Simulation summary

hydroxylated wurtzite ZnO(0001), with 5.6 bridging OH per nm², F atom (bonded to Cl) of intact adsorbed ClF3, coverage 0.92 per nm² / PBEsol ΔSCF on r2SCAN+rVV10 geometries (remark: not checked against measurements; the slab has an unscreened polarization field; partly dissociated, with a bond stretched by over 18%; at best metastable, as a reacted form is lower; a bond of the surface opens; less sure, as electrons probably drifted into a level that the hole pulls down) / shift in fluorine 1s binding energy from that of fluorine bonded to chlorine at a distance of 1.71 Å in ClF3 vapour -4.18 eV
hydroxylated (-111) face of monoclinic-phase ZrO2 bearing 4.5 bridging OH groups per square nanometer, F atom (bonded to C; one of 3 alike) of intact adsorbed CF3COOH, adsorbed at an areal density of 0.75/nm² / PBEsol ΔSCF on r2SCAN+rVV10 geometries (remark: not checked against measurements; at best metastable, as a reacted form is lower; a bond of the surface opens) / F 1s XPS chemical shift referenced to the F atom bonded to C in the free CF3COOH molecule -1.92 eV
bare C54-TiSi2(001), F atom (in CF; bonded to C) of reacted CF2 (split into CF (on Si and Ti) and F (on Ti)), coverage 0.64 per nm² / PBEsol ΔSCF on r2SCAN+rVV10 geometries (remark: not checked against measurements; the thin slab distorts; the surface is metastable, as it has a lower form; other products may be lower) / ΔBE(F 1s) vs. F bonded to C in CF2(g) (adsorbate-free surface work function Φ added) -6.20 eV
clean (100) surface of MgO, F atom (bonded to C; F-C 1.31 Å; one of 2 alike) of intact adsorbed hexafluorobutadiene, adsorbed at an areal density of 0.71/nm² / r2SCAN ΔSCF on r2SCAN+rVV10 geometries (remark: not checked against measurements; at best metastable, as a reacted form is lower) / F 1s chemical shift referenced to F bonded to C in gas-phase C4F6 (F–C 1.31 Å) -2.00 eV / initial-state part of the F 1s shift (relative to F bonded to C in gaseous C4F6, F-C 1.31 Å) -1.26 eV / final-state (screening) part of the F 1s shift (relative to F bonded to C in gaseous C4F6, F-C 1.31 Å) -0.74 eV
am-HfO2 with a surface OH concentration of 6.7 per nm², F atom (bonded to Ta, and to Hf of the surface; F-Ta 2.05 Å, F-surface Hf 2.15 Å) of intact adsorbed TaF5, adsorbed at an areal density of 0.84/nm² / r2SCAN ΔSCF on r2SCAN+rVV10 geometries (remark: not checked against measurements; one small patch, and a learned potential made the glass) / F 1s BE shift from the 5-atom average of F bonded to Ta in gas-phase TaF5 -2.69 eV / initial-state contribution to the F 1s core-level shift relative to F bonded to Ta in gaseous TaF5, a mean over 5 such atoms -1.29 eV / final-state effect on the F 1s BE shift, referenced to F bonded to Ta in the gas-phase TaF5 molecule (average of 5 such atoms) -1.40 eV
clean a-InGaZnO4 slab, F atom (in ClF2; bonded to Cl) of reacted ClF3 (split into ClF2 (on In and O) and F (on Zn)), adsorbed at an areal density of 0.86/nm² / HSE06 ΔSCF on r2SCAN+rVV10 geometries (remark: not checked against measurements; one small patch, and a learned potential made the glass; other products may be lower; less sure, as electrons probably drifted into a level that the hole pulls down) / F 1s BE shift from the 3-atom average of F bonded to Cl in gas-phase ClF3 -0.79 eV
ordered Hf0.5Zr0.5O2 in Pc, no. 7, F substituting for O paired with Y substituting for Zr, polar orthorhombic phase, Hf and Zr in alternate (001) planes, charge 0, on the O site with 2 Zr at 2.04 to 2.16 Å and 1 Hf at 2.13 Å, atom: F with 1 Hf at 2.17 Å, 1 Y at 2.20 Å, 1 Zr at 2.26 Å and 6 O at 2.41 to 2.79 Å, part of the defect / PBEsol ΔSCF on r2SCAN geometries (remark: such values missed their lab check, which had only other elements) / F 1s XPS chemical shift vs. F on the O site (q = +1) -0.12 eV
uncovered (111) face of platinum, F atom (bonded to Pt of the surface; one of 2 alike) of reacted F2 (split into 2 × F (on Pt)), adsorbed at an areal density of 0.94/nm² / r2SCAN ΔSCF on r2SCAN+rVV10 geometries (remark: not checked against measurements; other products may be lower) / F 1s XPS BE shift (ref. F bonded to F in F2 gas, adsorbate-free surface WF added) -9.70 eV / initial-state component of the F 1s binding-energy shift with respect to F bonded to one other F in the free F2 molecule (vacuum-referenced by adding the adsorbate-free surface's work function) -4.37 eV / final-state contribution ΔE_final to the F 1s BE shift from F bonded to a neighboring F in gaseous F2 (vacuum-referenced by adding the adsorbate-free surface's work function) -5.33 eV